Calculated properties

A neutral Ru vacancy in RuGa3 (space group P42/mnm) (32-atom cell) was studied in GGA-PBE, where its calculated HOMO-LUMO gap equals 0.000 eV.

A Cl dopant on an O site in Sr$_{2}$GaVO$_{6}$ (space group Fm$\bar{3}$m, cubic) (1/24 substitution) was studied in HSEsol, where its calculated HOMO-LUMO gap equals 2.263 eV, its total spin magnetic moment of the cell equals 1 μ_B and its largest on-site spin moment equals 0.775 μ_B.